First-principles data

formula  symmetry  functional  result
Pb₄Tl₂Ba  C2/m, #12  r²SCAN  volumetric mass density 9.70 g/cm3; energy above the convex hull of competing phases 21 meV per atom; E_coh 2.77 eV per atom; DOS at the Fermi level 0.43 per eV per atom
InCuY  P6̄2m, #189  r²SCAN+rVV10  volumetric mass density 7.17 g/cm3; energy above the convex hull of competing phases -36 meV per atom; E_coh 4.22 eV per atom; DOS at the Fermi level 0.37 per eV per atom
Bi₄Ag₃Ba₂Li  P4̄m2, #115  PBEsol  volumetric mass density 8.50 g/cm3; energy above the convex hull of competing phases -11 meV per atom; DOS at the Fermi level 0.32 per eV per atom
scandium nickel borocarbide (ScNi₂B₂C)  I4/mmm, #139  r²SCAN  volumetric mass density 5.43 g/cm3; energy above the convex hull of competing phases -4 meV per atom; E_coh 6.09 eV per atom; DOS at the Fermi level 0.54 per eV per atom
Mg2Ni2Ta2O9  P-3c1  r²SCAN+U  volumetric mass density 6.97 g/cm3; energy above the convex hull of competing phases 20 meV per atom
Sb₄PTe₇  P3̄m1, #164  rev-vdW-DF2  volumetric mass density 6.30 g/cm3; energy above the convex hull of competing phases 74 meV per atom; DOS at the Fermi level 0.48 per eV per atom
RhV₆Si  Pm3̄, #200  r²SCAN  volumetric mass density 6.93 g/cm3; energy above the convex hull of competing phases 23 meV per atom; E_coh 5.18 eV per atom; DOS at the Fermi level 1.14 per eV per atom
In₈SbAs₇  F4̄3m, #216  r²SCAN  volumetric mass density 5.54 g/cm3; energy above the convex hull of competing phases 13 meV per atom; E_coh 2.97 eV per atom; DOS at the Fermi level 0.00 per eV per atom